1. NiPt3 [No. 123], ε_[001] = +1.6%, uniaxial: GGA-PBEsol mean ε_trans -0.556 %
2. Cu2Te [Cmcm]: r2SCAN+D4+SOC volume 19.5 A^3/atom
3. O3Y2Zr [No. 164]: mBEEF ΔHf -2.77 eV per atom
4. TiSn2S6 [P-31m]: vdW-DF2 volume 24.4 A^3/atom
5. NiTi [No. 157], ε_[0001] = -1%, uniaxial: PBEsol+DMFT long-time d-shell moment in the paramagnet (maximum over sites) 0.300 μB, max. d-shell μ_inst 1.659 μB, m*/m_band 1.320
6. Ca2WTiO6 [C2/m]: RPA@r2SCAN ΔHf -2.92 eV per atom
7. Ga6AlN2As5 [Cm], -1.2% uniaxial strain along [010]: PET-OMAD-S (machine-learned potential) energy difference ΔE with respect to the unstrained lattice 0.936 meV atom⁻¹, uniaxial stress (+ tensile, − compressive) -1.381 GPa
8. Co4Rh5Zn [No. 123], ε_[100] = +2%, uniaxial: BEEF-vdW total magnetic moment per atom 0.99 Bohr magnetons per atom
9. CaBiSe2Br [C2/m], +1.5% biaxial strain in the (001) plane: DD-PBE0 theoretical band gap Eg 2.25 eV
10. AlCo5Cu [No. 107], +1.6% biaxial strain parallel to (001): HSE (remark: doubtful: the cell isn't fully relaxed) theoretical band gap Eg 0.00 eV
11. CaCu5-type Co5Y, ε_[11-20] = -1%, uniaxial: SevenNet-0 (machine-learned potential) energy difference ΔE with respect to the unstrained lattice 0.501 meV atom⁻¹, uniaxial stress (+ tensile, − compressive) -1.162 GPa
12. H6MnNaRb2 [No. 164]: HSEsol volume 17.1 A^3/atom